Simulation summary

Q: What does DFT-PBEsol give for BaKP [F-43m] (ε_biax = +2.4% in the (110) plane, all other strains zero)?
A: The mean electron effective mass is 0.25 m_e.

Q: What does PET-OMAD-S (machine-learned potential) give for Ag3Pt [Pm-3m]?
A: The formation energy is 0.02 eV/atom.

Task: estimate the DFT (LDA) result for WN [P63/mmc] (on the lattice of NbN).
Answer: density of states within about 0.2 eV of the Fermi level 0.516 states/eV per atom

Q: What does PET-OMat-S (machine-learned potential) give for LaSc3As4 [Cmmm] (remark: without LO-TO splitting)?
A: The highest zone-center phonon frequency is 260 cm-1.

Task: estimate the HSEsol result for VBiCl6 [R-3] (uniaxial strain ∥ [0001]: +2%, transverse dimensions constant).
Answer: largest spin moment on one atom 1.881 μB

Task: estimate the DFT-PBEsol result for Al2AgPd6 [Fmmm].
Answer: bulk modulus 177 GPa

Q: What does DFT-PBEsol give for Co5Fe3Mn2 [P4/mmm] (at p = 12 GPa)?
A: The change in volume is -4.498 %.

Task: estimate the DFT-r2SCAN result for AlSiO3 [P-31m] (+1.5% biaxial strain in the (0001) plane).
Answer: volume 11.0 Å³/atom

Task: estimate the DFT-PBEsol result for Ga3In5P4As4 [R3m].
Answer: formation energy -0.22 eV/atom

Q: What does DFT-PBEsol give for Mn2Ni4SiGe [P4/mmm]?
A: The calculated band gap is 0.00 eV.

Task: estimate the PET-OMat-S (machine-learned potential) result for triple perovskite barium cobalt niobate.
Answer: volume 14.2 Å³/atom

Q: What does GW (G₀W₀@HSE06) give for SnGa2MgO6 [P-3m1]?
A: The onset of strong absorption (10 per μm) is 5.871 eV, the reflectance at 589 nm is 8.050 %, the refractive index at 589 nm is 1.792, the extinction coefficient at 589 nm is 0.000, the refractive index at 193 nm is 1.941 and the extinction coefficient at 193 nm is 0.193.

Task: estimate the r2SCAN+rVV10 result for PtRh4Ti5 [P4/mmm].
Answer: formation energy -0.82 eV/atom

Task: estimate the DFT-r2SCAN result for TaHfO4 [P4/nmm].
Answer: lattice constant a 3.552 Å, lattice constant c 9.942 Å, density 11.21 g/cm³, mean distance to the nearest neighbour 2.163 Å, shortest distance from O to its first shell of neighbours 2.158 Å and longest distance from O to its first shell of neighbours 2.520 Å

Q: What does DFT-r2SCAN give for GaB4As3PSb [P1]?
A: The volume is 15.6 Å³/atom.

Q: What does HSE06+D3(BJ) give for C6H14O5 [C2] (at p = 1.5 GPa)?
A: The mean electron effective mass is 2.86 m_e.